Calculated properties

r²SCAN+rVV10 gives an As dangling bond (backed by two Ga and one As) near the interface of Al2O3 on As-terminated GaAs(001) (1.6 Å into the GaAs from interface 2, the lower As-terminated (001) face of GaAs against Al2O3, total charge 0, reaction: As-H + H′2 → As-H′ + HH′) (remark: one path at one site in one model; an end point may not be fully relaxed; the path dips below its end; not checked against measurements) a final-state energy relative to the isolated neutral passivated site and gas-phase H2 of 0.14 eV.
r²SCAN ΔSCF on r²SCAN+rVV10 geometries gives a Cl atom (in Cl4Ta; bonded to Ta, and to Zr of the surface; accepting an H bond from O; Cl-Ta 2.47 Å, Cl-surface Zr 2.68 Å) of the adsorbed product of the step O-H* + TaCl5 → O-TaCl4* + HCl on hydroxylated monoclinic ZrO2(-111), with 4.5 bridging OH per nm² (coverage 0.75 per nm²) (remark: not checked against measurements; the product may have lower forms) a Cl 2p3/2 chemical shift referenced to gas-phase TaCl5, mean of 5 Cl bonded to Ta of -2.29 eV, an initial-state contribution to the Cl 2p3/2 core-level shift relative to Cl bonded to Ta in gaseous TaCl5, a mean over 5 such atoms of -1.24 eV and a ΔE_FS(Cl 2p3/2) relative to the mean over 5 Cl atoms bonded to Ta in gaseous TaCl5 of -1.05 eV.
DFT-HSE06 predicts that the point defect Al_Ge in tetragonal GeO2 (net spin 1 μB at charge 0 and 0 μB at charge -1) (remark: from an extrapolated curve; such values missed their lab check) has a Franck–Condon shift d_FC in charge state 0, from the geometry of charge state -1 of 0.84 eV and a S_HR in charge state 0, from the geometry of charge state -1 of 18.
r²SCAN ΔSCF on r²SCAN+rVV10 geometries predicts that a C atom (in C12H29N3Ta; bonded to 3 H and C; one of 7 alike) of the adsorbed product of the step O-H* + Ta(NtBu)(NEt2)3 → O-Ta(NtBu)(NEt2)2* + HNEt2 on a-InGaZnO4 (6.9 OH/nm²) (coverage 0.86 per nm²) (remark: its lab check passed, but had no case like this; one small patch, and a learned potential made the glass; the surface is metastable, as it has a lower form; the product may have lower forms) has a binding energy E_b of the carbon 1s level with respect to the vacuum level of the surface without adsorbates (calibrated to one measured line) of 289.28 eV.
r²SCAN ΔSCF on r²SCAN+rVV10 geometries predicts that a Hf atom (in C7H14HfN3; bonded to 3 N and 5 C, and to O of the surface) of the adsorbed product of the step O-Hf(C5H5)(NMe2)2* + N2H4 → O-Hf(C5H5)(NMe2)(NHNH2)* + HNMe2 (earlier: HfCp(NMe2)3 binds at O-H and loses NMe2 as HNMe2) on α-cristobalite SiO2(101) with 4.9 single silanols per nm² (coverage 0.61 per nm²) (remark: not checked against measurements; the product may have lower forms; less sure for a transition metal in a compound) has a shift in Hf 4f7/2 binding energy from that of Hf bound to 3 N and 5 C in tris(dimethylamido)cyclopentadienylhafnium vapour of 1.22 eV, an initial-state part of the Hf 4f7/2 shift (relative to Hf bonded to 3 N and 5 C in gaseous HfCp(NMe2)3) of 1.58 eV and a final-state (screening) part of the Hf 4f7/2 shift (relative to Hf bonded to 3 N and 5 C in gaseous HfCp(NMe2)3) of -0.36 eV.
DFT-PBEsol gives a single Cr atom adsorbed on clean AlN(10-10) (remark: the same calculation in r2SCAN+rVV10 missed its lab check on barriers; assumes that the spin changes freely along the path) a hopping barrier along the easiest diffusion direction of 0.214 eV and a hopping diffusion barrier along the second easiest direction of 1.219 eV.
harmonic transition-state theory on optB88-vdW//rev-vdW-DF2 predicts that the transfer of one chlorine atom from AlCl3* to the surface, leaving AlCl2*, on NiAl(110) (Al/Ni-terminated, 8.5 preadsorbed CO/nm²) (0.94 nm² cell) (remark: the same calculation in rev-vdW-DF2 missed its lab check on clean surfaces' barriers; the barrier may be too high, as the path starts above the reactants' lowest state; the saddle has no imaginary mode on a rigid slab; may be too fast, as any rise to the separated fragments isn't counted) has a log10 of the forward rate constant in s⁻¹ at 200 °C of 7.4, a log10 of the forward rate constant in s⁻¹ at 300 °C of 8.2 and a log10 of the forward rate constant in s⁻¹ at 400 °C of 8.8.
r²SCAN+rVV10 gives the point defect K_Ge in Ge4SSe3 [P-1] (an ordered alloy, on the 2i site with 1 S + 2 Se neighbours at a mean 2.53 Å) a shortest K–S bond length, q = -1 of 3.08 angstrom and a displacement of K from the lattice site in charge state -1 of 0.54 angstrom.
DFT (LDA) predicts that antipolar Pbca Hf0.5Zr0.5O2 co-doped with 6.25% Al and 3.12% Ti on the cation sublattice and charge-compensated by 1.56% vacancies on the O sublattice (stress-free, one quasi-random Zr15Hf14Al2TiO63 cell) (remark: not checked against measurements) has a min(a_pc, b_pc, c_pc) of 4.947 angstrom, an intermediate pseudo-cubic cell parameter of 4.983 angstrom and a longest pseudocubic lattice constant of 5.161 angstrom.
r²SCAN on HSE06 geometries gives the Mg_Ga-Fe_Ga associate in wurtzite GaN [P6_3mc] (charge -1, spin 5/2, about Cs symmetry, nucleus: Mg with 4 N at 2.03 to 2.05 Å, part of the defect, 3.16 Å from the atom with the most spin) (remark: the isotropic part lacks core polarization) an A_iso(²⁵Mg) of -0.39 MHz and an axial component b of the ²⁵Mg hyperfine tensor (A_∥ = A_iso + 2b) of -0.16 MHz.
r²SCAN+rVV10 gives the ligand transfer F* + AlCl3 → Cl* + AlFCl2, which hands Cl to a top Zn atom (originally bonded to 5 F) on ZnF2(110) (1.65 nm² cell) a bond length of the newly formed Cl–Zn bond in the product state of 2.54 angstrom.
r²SCAN+rVV10 on rev-vdW-DF2 geometries predicts that an ordered monolayer of the phosphonic acid C6H6F9O3P (R-PO(OH)2 → RPO3H* + H*, R = 1H,1H,2H,2H-perfluorohexyl, H* on a surface anion) on bare monoclinic HfO2(001) (3.79 molecules per nm², 1 per cell) (remark: not checked against measurements; the surface may rebuild to a lower form) has a reaction energy per molecule relative to the uncoated surface and gas-phase molecules (negative = favorable) of -4.38 eV.